PBEsol+D3(BJ) gives tetragonal Na2CsSbSe4 [I-42m, #121] ([100] axis strained uniaxially by +1.6%) a mean electron mass of 0.37 electron masses.

mBEEF gives monoclinic GaAl3Cd2Se8 [C2, #5] a mean electron mass of 0.22 electron masses.

HISS+SOC gives monoclinic Cd2MgTe3 [C2, #5] (under +1.5% shear between [100] and [010]) a mean electron mass of 0.12 electron masses.

GLLB-SC gives triclinic C18H16N4O2 [P-1, #2] (at 4 GPa) (remark: doubtful) a mean electron mass of 5.33 electron masses.

DFT-PBEsol predicts that rhombohedral AlBiBr6 [R-3, #148] has a mean electron mass of 0.96 electron masses.

rev-vdW-DF2 predicts that monoclinic Mo3S4Se2 [Cm, #8] (biaxially strained by +1.5% in the (001) plane) (remark: doubtful) has a mean electron mass of 0.68 electron masses.

DFT (LDA) predicts that Cd2SiGeO6 [R-3] (R-3 order with 100% unlike pairs) has a mean electron mass of 0.24 electron masses.

r²SCAN+D3(BJ) gives trigonal Sr2SI2 [P-3m1, #164] a mean electron mass of 0.59 electron masses.

rev-vdW-DF2 predicts that CdGe2Br6 [C2/m] (remark: doubtful) has a mean electron mass of 0.66 electron masses.

LDA+U gives monoclinic UCa2P2O10 [C2/m, #12] (remark: doubtful) a mean electron mass of 8.95 electron masses.

DFT-PBEsol predicts that chalcopyrite copper gallium telluride ([100] axis strained uniaxially by +1.5%) has a mean electron mass of 0.04 electron masses.

DFT-PBEsol gives orthorhombic SnZrCa2O6 [Pmm2, #25] (using the Pb2ZrSnO6 cell parameters) a mean electron mass of 0.40 electron masses.